## monoclinic ordered Ba0.5Sr0.5SnS2 (P2/m)
GGA-PBEsol results
Hill-averaged shear modulus GH: 28.02 GPa
E_VRH: 71.83 GPa
isotropic Poisson ratio (VRH): 0.281
longitudinal sound speed in the polycrystalline material: 4.486 km s⁻¹
aggregate shear-wave velocity VS: 2.474 km s⁻¹

## hexagonal Ge2 P1 W6 (P-62m)
PET-OMat-S (machine-learned potential) results
Hill-averaged shear modulus GH: 79.20 GPa
E_VRH: 214.8 GPa
elastic constant C11: 346.2 GPa
elastic constant C12: 213.0 GPa
elastic constant C13: 195.0 GPa
elastic constant C33: 338.1 GPa

## trigonal C4 Ge1 Hf2 Ti1 (P3m1)
PET-MAD-S 1.6 (machine-learned potential) results
Hill-averaged shear modulus GH: 59.86 GPa
E_VRH: 158.6 GPa
elastic constant C11: 238.4 GPa
elastic constant C12: 102.5 GPa
elastic constant C13: 107.6 GPa
elastic constant C33: 242.7 GPa

## monoclinic Cs2 I4 In1 Na1 (P2/m)
PET-OMat-S+D3(BJ) (machine-learned potential) results
Hill-averaged shear modulus GH: 5.22 GPa
E_VRH: 13.81 GPa
isotropic Poisson ratio (VRH): 0.322
longitudinal sound speed in the polycrystalline material: 2.202 km s⁻¹
aggregate shear-wave velocity VS: 1.127 km s⁻¹
θD from the mean sound velocity: 104.9 K

## rhombohedral Cd1 In2 O6 Sn1 (R-3)
PET-OMAD-S (machine-learned potential) results
Hill-averaged shear modulus GH: 57.30 GPa
E_VRH: 150.4 GPa
elastic constant C11: 246.1 GPa
elastic constant C12: 124.0 GPa
elastic constant C13: 63.46 GPa
elastic constant C33: 219.8 GPa

## monoclinic Al3 Ga1 O8 Ti1 (Cm)
SevenNet-0 (machine-learned potential) results
Hill-averaged shear modulus GH: 73.73 GPa
E_VRH: 191.0 GPa
highest zone-center phonon frequency of the computed cell: 801.0 cm^-1
ΔE_mix vs. C2/m Ga4TiO8 and C2/m Al4TiO8: 3.547 meV/atom
isotropic Poisson ratio (VRH): 0.295
longitudinal sound speed in the polycrystalline material: 8.111 km s⁻¹

## monoclinic Hf1 Li2 Na2 O4 (C2/m)
GGA-PBEsol results
Hill-averaged shear modulus GH: 45.77 GPa
E_VRH: 113.7 GPa
isotropic Poisson ratio (VRH): 0.243
longitudinal sound speed in the polycrystalline material: 5.353 km s⁻¹
aggregate shear-wave velocity VS: 3.121 km s⁻¹

## CaPdO3 (P6322)
SevenNet-0 (machine-learned potential) results
Hill-averaged shear modulus GH: 33.14 GPa
E_VRH: 88.71 GPa
elastic constant C11: 127.2 GPa
elastic constant C12: 74.47 GPa
elastic constant C13: 67.75 GPa
elastic constant C33: 151.2 GPa

## MgTi2Rh3 (P4/mmm)
PET-OMat-S (machine-learned potential) results
Hill-averaged shear modulus GH: 38.93 GPa
E_VRH: 106.9 GPa
elastic constant C11: 167.9 GPa
elastic constant C12: 149.0 GPa
elastic constant C13: 112.6 GPa
elastic constant C33: 181.3 GPa

## orthorhombic Al4 Ru3 Zn1 (Pmmm)
PET-MAD-S 1.6 (machine-learned potential) results
Hill-averaged shear modulus GH: 101.7 GPa
E_VRH: 255.3 GPa
isotropic Poisson ratio (VRH): 0.256
longitudinal sound speed in the polycrystalline material: 6.498 km s⁻¹
aggregate shear-wave velocity VS: 3.723 km s⁻¹
θD from the mean sound velocity: 517.4 K

## B2NP (Pmc21)
PET-OMat-S (machine-learned potential) results
Hill-averaged shear modulus GH: 211.4 GPa
E_VRH: 481.9 GPa
isotropic Poisson ratio (VRH): 0.140
HV (empirical estimate): 31.92 GPa
longitudinal sound speed in the polycrystalline material: 12.60 km s⁻¹
aggregate shear-wave velocity VS: 8.153 km s⁻¹

## hexagonal Ga2 In1 Sb3 (P63mc)
PET-OMAD-S (machine-learned potential) results
Hill-averaged shear modulus GH: 22.71 GPa
E_VRH: 58.34 GPa
elastic constant C11: 75.64 GPa
elastic constant C12: 32.36 GPa
elastic constant C13: 24.06 GPa
elastic constant C33: 93.98 GPa

## tetragonal Ga1 Rh4 Sc2 Zn1 (P4/mmm)
MACE-MPA-0 (machine-learned potential) results
Hill-averaged shear modulus GH: 71.03 GPa
E_VRH: 186.2 GPa
elastic constant C11: 270.2 GPa
elastic constant C12: 93.37 GPa
elastic constant C13: 129.3 GPa
elastic constant C33: 233.4 GPa

## tetragonal La6 Mn1 N2 Zn1 (I4/mmm)
HSE06 results
remark: doubtful
Hill-averaged shear modulus GH: 29.39 GPa
E_VRH: 73.40 GPa
highest zone-center phonon frequency of the computed cell: 357.7 cm^-1
isotropic Poisson ratio (VRH): 0.249
longitudinal sound speed in the polycrystalline material: 3.712 km s⁻¹
aggregate shear-wave velocity VS: 2.146 km s⁻¹

## triclinic As4 O3 S1 (P1)
rVV10 results
Hill-averaged shear modulus GH: 11.35 GPa
E_VRH: 29.73 GPa
highest zone-center phonon frequency of the computed cell: 546.7 cm^-1
isotropic Poisson ratio (VRH): 0.310

## monoclinic Pb1 S1 Se1 Sn1 (Cm)
LDA results
Hill-averaged shear modulus GH: 20.22 GPa
E_VRH: 51.78 GPa
isotropic Poisson ratio (VRH): 0.280
longitudinal sound speed in the polycrystalline material: 3.016 km s⁻¹
aggregate shear-wave velocity VS: 1.666 km s⁻¹